Simulation summary

NaAlP2S6 in C2 by LDA → electron effective mass 0.47 electron masses
MgZnTe2 in #26, under biaxial strain of +2.4% in the (100) plane, other dimensions fixed by OFR2 → energy relative to the unstrained cell 10.52 meV/atom, mean in-plane stress, positive in tension 2.319 GPa
K2CaCdBiSb in #24 by PBEsol → volume 34.4 Å³ per atom
Mo3Si4Ge2 in #5 by r2SCAN → volume 13.9 Å³ per atom
ScPdSi in #194 by PBEsol → elastic constant C44 60.32 GPa, Drude plasma energy (mean over directions) 5.231 eV, Drude plasma energy (in the basal plane) 4.018 eV, Drude plasma energy (along c) 7.057 eV, resistivity times mean free path, ρλ (mean over directions) 11.47 10⁻¹⁶ Ω m², resistivity times mean free path, ρλ (in the basal plane) 19.40 10⁻¹⁶ Ω m²
Rb2NaCaF6 in #225 by PET-MAD-S 1.6 (machine-learned potential) → formation energy -3.03 eV per atom
Ba2HfTiRh2P4 in #21 by LDA → volume 20.2 Å³ per atom
Ni5Al3 in Cmmm by r2SCAN → formation energy -0.52 eV per atom
Hg3Zn3Se3STe2 in #8 by PBEsol → calculated band gap 0.00 eV
SrPbCd2O2S2 in #156 by r2SCAN+rVV10 (remark: without LO-TO splitting) → highest zone-center phonon 525 cm⁻¹
MgTaPd6 in #123 by PBEsol → formation energy -0.57 eV per atom
BiTaO4 in Cmc21 by PBEsol → lowest optical phonon at the zone centre (negative if imaginary) 24.62 cm⁻¹, mean electronic relative permittivity 6.109, long-wavelength refractive index (mean over directions) 2.472
Cd2Pb2STe3 in #156, at the lattice parameters of Cd2Hg2STe3 by revM11 → calculated smallest direct gap 5.598 eV
Li6S2Se in #139 by HSE06 → calculated smallest direct gap 4.359 eV
WRu4Al3 in #123 by HISS → density of states within about 0.2 eV of the Fermi level 0.204 states/eV per atom
Rb2YScSe4 in #10, +2.4% strain applied along the [001] axis by r2SCAN → volume 29.6 Å³ per atom